Calculated properties

compound; symmetry; system; method; remark; total magnetic moment per atom [μB/atom]
TaRu2Fe; Fm-3m; (110) surface, 8.6 Å film; LDA; -; 0.9
VMnAl2; F-43m; (110) surface, 12.4 Å film; HSE06; doubtful; 0.2
HfNbMn₂; Fm3̄m, No. 225; -; LDA; -; 0.0
MnTe; F4̄3m, No. 216; -; LDA; -; 2.4
Ru₃Rh₃Co; R3m, No. 160; -; PBEsol; -; 0.3
Mn₄FeRu₃Ni₄Ga₄; P4̄3m, No. 215; -; PBEsol; -; 1.0
ordered Sc₂Co₃In₀.₅Ga₀.₅; P3̄m1, No. 164; -; HSE06; doubtful: it relaxed to a cell whose proportions differ from the given one's by over 8%; 0.7
Co5Ni2; C2/m; -; vdW-DF2; -; 1.3
Fe₈Co₂Si; C2/m, No. 12; -; r2SCAN+rVV10; -; 2.2
MnHgTe2; R-3m; -; PBEsol; -; 0.8
Co₄Ni₃ (100) surface; Immm, No. 71; t_film = 4.9 Å; vdW-DF2; -; 1.2
Ni₃In (100) surface; I4/mmm, No. 139; t_film = 3.8 Å; r2SCAN; -; 0.4
L12 PtNi3; Pm-3m; (111) surface, 6.2 Å film; r2SCAN; -; 0.8
Ta₃Fe₈Sn; R3m, No. 160; -; r2SCAN; -; 1.3
MnIrCoAl (110) surface; F4̄3m, No. 216; t_film = 6.2 Å; HSE06; -; 1.5
MnAu₃; -; film, in (100) orientation,, about 8 Å thick, with palladium in place of the outermost gold; HSE12s; -; 1.2